First-principles data

According to r2SCAN, Ba₂O₅Y₂ (C2/m) has a rms displacement along one axis at 0 K (Ba) of 0.036 Å, a rms displacement along one axis at 0 K (Y) of 0.035 Å and a rms displacement along one axis at 0 K (O) of 0.061 Å.

At the r2SCAN+U level, BaF₂MnO₄P (P2₁/c) shows a rms displacement along one axis at 0 K (Ba) of 0.039 Å, a rms displacement along one axis at 0 K (Mn) of 0.039 Å, a rms displacement along one axis at 0 K (P) of 0.041 Å, a rms displacement along one axis at 0 K (O) of 0.061 Å and a rms displacement along one axis at 0 K (F) of 0.064 Å.

According to r2SCAN, NASICON-type BaO₂₄P₆Ti₄ has a rms displacement along one axis at 0 K (Ba) of 0.046 Å, a rms displacement along one axis at 0 K (Ti) of 0.039 Å, a rms displacement along one axis at 0 K (P) of 0.039 Å and a rms displacement along one axis at 0 K (O) of 0.060 Å.

At the r2SCAN+U level, TaVO4 (C2/m) shows a rms displacement along one axis at 0 K (Ta) of 0.026 Å, a rms displacement along one axis at 0 K (V) of 0.037 Å and a rms displacement along one axis at 0 K (O) of 0.056 Å.

According to r2SCAN, CuFe₂Rh₃S₈ (R3m) has a rms displacement along one axis at 0 K (Cu) of 0.046 Å, a rms displacement along one axis at 0 K (Fe) of 0.045 Å, a rms displacement along one axis at 0 K (Rh) of 0.033 Å and a rms displacement along one axis at 0 K (S) of 0.047 Å.

According to r2SCAN+rVV10, ordered CdTe₀.₈₇₅Se₀.₁₂₅ (F4̄3m) has a rms displacement along one axis at 0 K (Cd) of 0.049 Å, a rms displacement along one axis at 0 K (Te) of 0.043 Å and a rms displacement along one axis at 0 K (Se) of 0.047 Å.

At the r2SCAN level, CaCs₄F₁₂Mg₃ (R3̄m) shows a rms displacement along one axis at 0 K (Cs) of 0.044 Å, a rms displacement along one axis at 0 K (Ca) of 0.047 Å, a rms displacement along one axis at 0 K (Mg) of 0.051 Å and a rms displacement along one axis at 0 K (F) of 0.067 Å.

According to r2SCAN, Be₂N₂Sr (I4/mcm) has a rms displacement along one axis at 0 K (Sr) of 0.039 Å, a rms displacement along one axis at 0 K (Be) of 0.058 Å and a rms displacement along one axis at 0 K (N) of 0.058 Å.